First-principles data

Formula & System & Theory & Remark & Result \\
\hline
bare Ge(100) showing the p(2×2) buckled-dimer structure & reaction MeOH → OMe* + H* (dissociative adsorption), in-plane supercell area 1.28 nm² & rev-vdW-DF2//r²SCAN+rVV10 & not checked against measurements & E_ads of the unreacted molecule (negative = bound) -0.68 eV; overall reaction energy, from the separated reactants to the product -0.92 eV; ΔE_rxn from the separated reactants to the product, at the most favourable site found -1.09 eV \\
carbon-doped InAlP2 (P-4m2) with [C_In] = 1.4×10²¹ cm⁻³ (12.5% of that sublattice) & chemically ordered alloy, neutral supercell dopants, host r2SCAN lattice constants, m site symmetry, SOC neglected & r²SCAN & not checked against measurements; another form is close in energy, and other methods may prefer it; one dopant per cell can't show mixed charge states & ratio of free-carrier concentration in the host bands to dopant concentration 0.00 \\
clean InN(0001)-(2×2) surface with In adatoms & reaction Ga(CH3)3(g) → Ga(CH3)2* + CH3* (dissociative adsorption; Ga(CH3)2 goes to the In adatom and CH3 to the In rest atom) at an adatom and the nearest rest atom (bare In and bare In), in-plane supercell area 1.30 nm² & rev-vdW-DF2//r²SCAN+rVV10 & not checked against measurements; its electronic state is in doubt & overall reaction energy, from the separated reactants to the product -0.95 eV \\
EtOH adsorbed on bare amorphous HfO2 & adsorbed without dissociation, 0.84/nm² & HSE06-D3//r²SCAN+rVV10 & not checked against measurements; one small patch, and a learned potential made the glass; at best metastable, as a reacted form is lower in r2SCAN+rVV10 & adsorption energy (negative if bound) -1.97 eV \\
amorphous In-Ga-Zn oxide (In:Ga:Zn = 4:1:1) & O atom (bonded to 3 In and 1 Zn; 2.86 Å from the defect) at an O vacancy (charge 0; the missing O was bonded to 4 In; nearest metals In at 1.9 Å, In at 2.2 Å, In at 2.3 Å, In at 2.7 Å and In at 3.9 Å) & r²SCAN & not checked against measurements; a learned potential made the glass; with the core hole its sign may differ & ΔEB(O 1s, initial state) with respect to the pristine-film O average 0.06 eV; initial-state chemical shift of the O 1s XPS binding energy from the same atom's defect-free value 0.27 eV \\
SnS-type Janus monolayer Sn2SeTe having Sn–Se atoms on the top face and Sn–Te atoms on the bottom face & optimized after seeding polar displacements & r²SCAN & not checked against measurements & in-plane lattice constant along armchair 4.725 angstrom; lattice parameter in the zigzag direction 4.329 angstrom; out-of-plane distance Δz between the two surface atomic planes 2.87 angstrom; polar cation displacement along the armchair direction 0.409 angstrom; in-plane P_2D 323 pC/m; change in electrostatic potential from the vacuum below to the vacuum above 0.014 V \\
the gas-phase reaction MoOBr4 + NH3 → MoOBr3(NH2) + HBr & - & transition-state theory on CCSD(T)//ωB97M-V & not checked against measurements; the barrier from the reactants' complex may be much higher & log10 of the effective first-order rate constant in s⁻¹ for 100 Pa of coreactant at 300 °C -2.6; log10 of the effective first-order rate constant in s⁻¹ for 100 Pa of coreactant at 400 °C -1.9 \\
Si vacancy with added 2 H near the interface of HfO2/SiO2 on Si(001) & interface 1 (SiO2 on the upper Si(001) face), 3.0 Å into the Si & HISS & one site in one model; not checked against measurements & total detachment energy of 2 H to free atoms at unchanged charge state -2 5.94 eV \\